{"compound": "Li4ScNp3S8 (lithium scandium neptunium sulfide)", "space_group": "R-3m, rhombohedral", "method": "r²SCAN", "site moments (Sc) [μB]": 0.07, "site moments (Np) [μB]": 3.59}